DFT results

compound	system	method	remark	mean ICOHP of the intact O–Mg back bonds before modification, for surface O bonded to 1 H of the added atoms [eV]	mean ICOHP of remaining oxygen–magnesium back bonds after the modification at surface O attached to 1 added H [eV]
pristine MgO(100) after adsorption of 5.7 HBr/nm²	1.41 nm² surface cell	r2SCAN+rVV10	a rebuilt layer, which a real surface needn't reach; from a provisional projection	-1.45	-1.18